Au(001) on ZnO(10−10) (wurtzite structure) by r²SCAN+rVV10 with HSE06 band edges -> Ec − EF at the interface 0.68 eV; vs experiment: Au on ZnO: Schottky barrier for electrons = 0.68 eV (298 K, ideality factor 2.68, MBE film on p-type Si, I-V)
MoO3 on MoSi2N4 by r²SCAN+rVV10 (remark: unreliable, as it has next to no gap) -> areal binding energy 15.59 meV/Å²